Crystal  Space group  System  Method  Remark  Result
Hf5In  P4/mmm, #123  (110) slab, 4.4 Å thick film  MS-B86bl  -  vacuum work function 3.94 eV
C3Ge3Si2  Cm, #8  -  PET-OMAD-S+D3(BJ) (machine-learned potential)  -  volume 13.3 A^3/atom
Au6SiSr  R-3m, #166  (10-10) slab, 9.7 Å thick film  HSEsol  doubtful  N(E) within ~0.2 eV of E_F 0.280 states/eV per atom
GeNiPd  P4/nmm, #129  As_Ni, 1 in every 8 substituted  DFT (LDA)  -  N(E) within ~0.4 eV of E_F 0.451 states/eV per atom
Zr3Pd2Zn  P4mm  neutral Pd vacancy (14-fold site), 24-atom cell  r2SCAN+SOC  -  N(E) within ~0.4 eV of E_F 0.778 states/eV per atom
Rb2CdSnCl6  R-3  (10-10) surface, 6.6 Å film  SevenNet-l3i5 (machine-learned potential)  -  specific surface energy 0.11 J m-2
CdHgOSe  Pca2_1, #29  (100) slab, 16.7 Å thick film  DFT-HSE06  -  ionization potential 5.82 eV
MgCN2 (magnesium cyanamide)  Pnma, #62  O_N (site 2 of 2), 1 in every 16 substituted  DFT-PBEsol  -  net magnetic moment of the simulation cell (spin only) 1 Bohr magnetons; maximum local spin moment 0.194 Bohr magnetons
ScOsGe  P-62m  (10-10) surface, 18.0 Å film  DFT-r2SCAN  -  specific surface energy 2.25 J m-2
Ca2Hg3MgO6  C2/m, #12  -  TASK  -  directionally averaged hole effective mass (harmonic mean) 1.361 m₀
Sn2S3 (tin sesquisulfide)  -  two-dimensional crystal  PBEsol+D3(BJ)  -  ionization potential 5.58 eV
Ir2Pt  Cmcm  (010) surface, 11.6 Å film  DFT-r2SCAN  -  average distance from each atom to its closest neighbor 2.672 Å; film thickness t from the outermost nuclear positions 9.635 Å; minimum interatomic distance 2.626 Å
CrP2 (chromium diphosphide)  C2/m, #12  -  DFT-HSE06  -  theoretical band gap 0.00 eV
BiNb2Pd9  P4/mmm, #123  Sc_Nb, 1 in every 4 substituted  r2SCAN+SOC  -  energy of substitution -2.41 eV
Co4FeTi  F-43m, #216  Ni_Co, 1 in every 16 substituted  DFT-PBEsol  doubtful  length of lattice vector a 6.509 Å; doped-site bond distance d_avg, averaged over the 6 nearest neighbours 2.313 Å; lattice volume change on a per-atom basis 0.034 %
open-framework silicon (Si24)  -  Ag_Si (site 1 of 3), with 2.78% silver  TPSS  -  theoretical energy of the lowest unoccupied state relative to the highest occupied state 0.000 eV